ωB97M-V//r2SCAN+rVV10 run on amorphous GaF3, reaction Ga* + F* + Zn(C2H5)2(g) → Ga(C2H5)* + ZnF(C2H5)(g) at a top Ga atom (originally bonded to 5 F), 1.39 nm² cell (remark: not checked against measurements; one site of one small amorphous model) finished: reaction energy of the ligand's uptake = -0.99 eV
rev-vdW-DF2//r2SCAN+rVV10 run on FeCl2(10-14), reaction Fe(CH3)* + Cl* + CH4(g) → Fe(CH3)2* + HCl(g) at a top Fe atom (originally bonded to 5 Cl), 1.50 nm² slab cell (remark: not checked against measurements; another spin state is close in energy; includes a rearrangement of the surface; its electronic state is in doubt) finished: reaction energy of the ligand's uptake = 1.02 eV
rev-vdW-DF2//r2SCAN+rVV10 run on bare α-Fe2O3(01-12), reaction Fe(HCOO)2* + HCOOH(g) → Fe(HCOO)3* + H* (on O) at a top Fe atom (originally bonded to 5 O), 1.35 nm² cell (remark: not checked against measurements; a state may be metastable; the last uptake includes an O atom's return to its site) finished: reaction energy of the ligand's uptake = -1.02 eV
HSE06-D3(BJ)//r2SCAN+rVV10 run on fluorinated (-111) surface of monoclinic ZrO2 with 18.0 F atoms per nm², reaction Zr(CH3COO)3* + F* + CH3COOH(g) → Zr(CH3COO)4* + HF(g) at a top Zr atom (originally bonded to 6 F; already out on the surface, 6.4 Å from its lattice site), surface: rebuilt, cell area: 1.33 nm² (remark: not checked against measurements; includes a rearrangement of the surface; the surface has many rebuilt forms, and lower ones may exist; the surface is metastable, as it has a lower form) finished: reaction energy of the ligand's uptake = 0.12 eV
rev-vdW-DF2//r2SCAN+rVV10 run on HfF4(-111), reaction Hf* + F* + SiH4(g) → HfH* + SiH3F(g) at a top Hf atom (originally bonded to 6 F), 1.78 nm² slab cell (remark: not checked against measurements) finished: reaction energy of the ligand's uptake = 0.84 eV
ωB97M-V//r2SCAN+rVV10 run on fivefold-coordinated site on FeF3(01-12), reaction FeCl* + F* + SiCl4(g) → FeCl2* + SiFCl3(g) at a top Fe atom (originally bonded to 5 F), 1.33 nm² slab cell (remark: not checked against measurements; a state may be metastable) finished: reaction energy of the ligand's uptake = -0.35 eV
RPBE//r2SCAN+rVV10 run on HfF4(100), reaction Hf(NH2)3* + F* + NH3(g) → Hf(NH2)4* + HF(g) at a top Hf atom (originally bonded to 6 F), 1.52 nm² slab cell (remark: not checked against measurements) finished: reaction energy of the ligand's uptake = 1.45 eV
rev-vdW-DF2//r2SCAN+rVV10 run on YF3(010) with one added YF3 unit, reaction Y(acac)* + F* + Sn(acac)2(g) → Y(acac)2* + SnF(acac)(g) at the added Y atom (originally bonded to 6 F), 1.66 nm² cell (remark: not checked against measurements) finished: reaction energy of the ligand's uptake = -0.07 eV
rev-vdW-DF2//r2SCAN+rVV10 run on β-ZrF4(100) slab with one ZrF4 unit added, reaction Zr(OiPr)* + F* + iPrOH(g) → Zr(OiPr)2* + HF(g) at the added Zr atom (originally bonded to 6 F), 1.54 nm² slab cell (remark: not checked against measurements; a state may be metastable) finished: reaction energy of the ligand's uptake = -0.06 eV
RPBE//r2SCAN+rVV10 run on sixfold-coordinated site on ScF3(100), reaction Sc(OCH3)2* + F* + CH3OH(g) → Sc(OCH3)3* + HF(g) at a top Sc atom (originally bonded to 6 F), 1.62 nm² slab cell (remark: not checked against measurements) finished: reaction energy of the ligand's uptake = 0.89 eV
ωB97M-V//r2SCAN+rVV10 run on SrF2(111), reaction Sr(CF3COO)* + F* + CF3COOH(g) → Sr(CF3COO)2* + HF(g) at a top Sr atom (originally bonded to 7 F), 1.29 nm² cell (remark: not checked against measurements) finished: reaction energy of the ligand's uptake = -0.20 eV
RPBE//r2SCAN+rVV10 run on chlorinated monoclinic HfO2(-111), with 9.2 Cl per nm², reaction Hf(OiPr)3* + Cl* + iPrOH(g) → Hf(OiPr)4* + HCl(g) at a top Hf atom (originally bonded to 4 O and 3 Cl), 1.31 nm² cell (remark: not checked against measurements; a state may be metastable; includes the strain of a crowded layer; may include a rearrangement of the surface) finished: reaction energy of the ligand's uptake = 1.29 eV
RPBE//r2SCAN+rVV10 run on F-terminated α-Al2O3(0001) (10.2 F/nm²), reaction Al* + F* + CH3SH(g) → Al(SCH3)* + HF(g) at a top Al atom (originally bonded to 3 F and 3 O), surface: rebuilt, cell area: 1.37 nm² (remark: not checked against measurements; the surface has many rebuilt forms, and lower ones may exist) finished: reaction energy of the ligand's uptake = 0.26 eV
r2SCAN+rVV10 run on GaN(0001), with three Cl for every four top Ga atoms, reaction Ga* + Cl* + HBr(g) → GaBr* + HCl(g) at a top Ga atom (originally bonded to 3 N and 2 Cl), 1.05 nm² cell (remark: not checked against measurements; the polar slab has an unscreened field) finished: reaction energy of the ligand's uptake = -0.14 eV
RPBE//r2SCAN+rVV10 run on CuCl(110), reaction Cu* + Cl* + Hdmae(g) → Cu(dmae)* + HCl(g) (dmae = 2-dimethylaminoethoxide) at a top Cu atom (originally bonded to 3 Cl), 1.60 nm² slab cell (remark: not checked against measurements; the whole slab distorted, so it may not be the real surface) finished: reaction energy of the ligand's uptake = 1.11 eV
rev-vdW-DF2//r2SCAN+rVV10 run on clean CoO(100) slab, reaction Co(Me2amd)* + H(Me2amd)(g) → Co(Me2amd)2* + H* (on O) (Me2amd = N,N'-dimethylacetamidinate) at a top Co atom (originally bonded to 5 O), 1.42 nm² slab cell (remark: not checked against measurements; a state may be metastable; crowded by its periodic images; includes a rearrangement of the surface; its electronic state is in doubt) finished: reaction energy of the ligand's uptake = -1.97 eV